DFT results

| Compound | Space group | Theory | Volume [Å^3/atom] |
|---|---|---|---|
| Ag₃Ti₂ | P4/nmm | DFT-PBEsol | 16.4 |
| AgCuIn2TeS3 | Cm | N12 | 24.3 |